| formula | system | functional | remark | activation barrier (from the adsorbed state) [eV] | reverse barrier [eV] | overall barrier (largest rise from any state to a later one) [eV] |
|---|---|---|---|---|---|---|
| a-SiO2 with an areal fluorine density of 4.1×10¹⁴ cm⁻² | etch step (*O)2SiF2 + CF3(g) → (*O)SiF2• + *OCF3 (CF3• breaking the Si-O back bond, from the O side; once the site has reacted with 1 HF), 1.45 nm² cell, Si site starting with 1.56 and 1.57 Å bonds to F and 1.60 and 1.60 Å bonds to O | HSE06-D3(BJ)//r2SCAN+rVV10 | this method missed its lab check on barriers; one patch of a glass that a learned potential made; one site of one small amorphous model; semilocal DFT tends to lower or remove radicals' barriers; the surface is metastable, as it has a lower form | 3.78 | 2.44 | 3.78 |